Simulation summary

Crystal, System, Method, Remark, "Lower estimate of log10 of the relative uptake rate, Mo(110) vs. Si₃N₄, at T = 250 °C", "Upper bound for the uptake rate on Mo(110) relative to that on Si₃N₄, as log10, at 250 °C"
bare Mo(110) versus amorphous Si3N4 with 4.3 NH2 and 4.3 NH per nm², "initial uptake of MoO2Cl2 after the inhibitor trichloro(propyl)silane (100 Pa; a full layer wherever it stays), precursor at 10 Pa", transition-state theory on rev-vdW-DF2//r²SCAN+rVV10 (no better than guessing on published processes), "this method missed its lab check on sticking probabilities; first steps on ideal surfaces, not a film's selectivity; one patch of a glass that a learned potential made; the limits are for a further step that takes 1 s or no time; the slab has a lower form; this approach missed its lab check on selectivity; uptake on Mo(110) may be too high; uptake on Si3N4 is rough", 4.4, 10.9